First-principles data

InGaZnO₄ with an amorphous structure, In atom (bonded to 6 O; 3.53 Å from the defect) at an O vacancy (charge 0; the missing O was bonded to 1 In, 1 Ga and 1 Zn; nearest metals In at 1.8 Å, Zn at 1.9 Å, Ga at 2.3 Å, In at 2.9 Å and In at 3.5 Å) by r²SCAN (remark: such values missed their lab check, which had only other elements; a learned potential made the glass) => ¹¹⁵In C_Q 114 MHz, electric-field-gradient (EFG) asymmetry η 0.15
amorphous multicomponent oxide with In, Ga and Zn cations in a mole ratio of 2:1:1, In atom (bonded to 5 O; 3.72 Å from the defect) at an O vacancy holding one H (charge +1; as H on metal; the missing O was bonded to 3 In and 1 Ga; nearest metals In at 2.0 Å, Ga at 2.0 Å, In at 2.7 Å, In at 3.3 Å and Ga at 3.6 Å) by HSE06 on r2SCAN geometries (remark: such values missed their lab check, which had only other elements; a learned potential made the glass) => ¹¹⁵In C_Q 183 MHz
amorphous In-Zn oxide (In:Zn = 1:1), In atom (bonded to 5 O at 2.01 to 2.35 Å), defect-free, quenched sample 2 by HSE06 on r2SCAN geometries (remark: such values missed their lab check, which had only other elements; a learned potential made the glass; the sign means little, as η is near 1) => ¹¹⁵In C_Q 245 MHz
In₂O₃ with an amorphous structure, In atom (bonded to 5 O; 2.48 Å from the defect) at interstitial H (charge -1; as a hydroxyl; nearest metals In at 2.5 Å, In at 2.5 Å, In at 2.6 Å, In at 2.8 Å and In at 2.8 Å) by HSE06 on r2SCAN geometries (remark: such values missed their lab check, which had only other elements; a learned potential made the glass; it may ionize in a larger cell; metals trap two of the electrons, and in HSE06 such forms are almost never as stable as charge +1; includes a lasting rearrangement of the glass) => ¹¹⁵In C_Q 279 MHz